{"formula": "AsGa6P5(10-10)", "sg": "P31m, trigonal", "case": "thickness t = 11.6 Å", "xc": "DFT (r2SCAN)", "ionization potential [eV]": 5.55}
{"formula": "F8Zn2Zr(001)", "sg": "C2/m, monoclinic", "case": "thickness t = 8.5 Å", "xc": "vdW-DF3-opt2", "ionization potential [eV]": 8.61}
{"formula": "HgO3Zn2(010)", "sg": "Fdd2, orthorhombic", "case": "thickness t = 15.3 Å", "xc": "optB88-vdW", "ionization potential [eV]": 5.16}
{"formula": "YAgSSe", "sg": "P21", "case": "(100) surface, 12.5 Å film", "xc": "hybrid DFT (HSE06)", "ionization potential [eV]": 5.74}
{"formula": "Ca3FeN3(001)", "sg": "Cmcm, orthorhombic", "case": "thickness t = 9.9 Å", "xc": "MS1", "ionization potential [eV]": 3.01}
{"formula": "SnZnTe2", "sg": "P63mc", "case": "sheet, 1 layer", "xc": "r²SCAN+D3(BJ)", "remark": "doubtful", "ionization potential [eV]": 5.89}
{"formula": "AsNbO5(100)", "sg": "P4/n, tetragonal", "case": "thickness t = 13.2 Å", "xc": "MS0", "ionization potential [eV]": 8.12}
{"formula": "AsGa3InN3(010)", "sg": "Cm, monoclinic", "case": "thickness t = 8.7 Å", "xc": "hybrid DFT (HSE06)", "ionization potential [eV]": 5.33}
{"formula": "Br3Sc", "case": "isolated sheet", "xc": "MS-PBEl", "ionization potential [eV]": 7.49}
{"formula": "AuCuF6(010)", "sg": "P21/c, monoclinic", "case": "thickness t = 5.5 Å", "xc": "HISS", "ionization potential [eV]": 11.04}
{"formula": "AlAs2In3Sb2(11-20)", "sg": "P3m1, trigonal", "case": "thickness t = 6.6 Å", "xc": "HISS+SOC", "ionization potential [eV]": 5.52}
{"formula": "AgAuK2S2(010)", "sg": "C2/m, monoclinic", "case": "thickness t = 12.6 Å", "xc": "TM", "ionization potential [eV]": 4.63}